Computed values

Au1 Ga1 [Pnma] was studied in r2SCAN meta-GGA, where its heat of formation equals -0.2 eV/atom.

In2 Sn1 Y1 [P4/mmm] was studied in r2SCAN meta-GGA, where its heat of formation equals -0.5 eV/atom.

Within r2SCAN+rVV10, BaLaAgTe3 [Pnma] is found to have a bulk modulus B of 35 GPa.

Within r2SCAN meta-GGA, Hf4GeSi7 [P-1] is found to have a G of 96 GPa and a tensile modulus of 233 GPa.